DFT results

* the gas-phase reaction Ru(EtCp)(dmpd) + Si(NH2)4 → Ru(dmpd)(NH2) + Si(NH2)3(cyclo[C(CH2CH3)CHCHCHCH]), second reactant: a molecular model of an amino group; surface modeled: silicon nitride; dmpd: 2,4-dimethylpentadienyl: ωB97X-D3(BJ) Ru-N distance (new bond in the first product) 1.90 Å, Ru-N Mayer bond order (new bond in the first product) 0.91, Hirshfeld charge on the Ru in the first product 0.39 e, Si-C distance (new bond in the second product) 1.92 Å, Si-C Mayer bond order (new bond in the second product) 0.85, Hirshfeld charge on the Si in the second product 0.45 e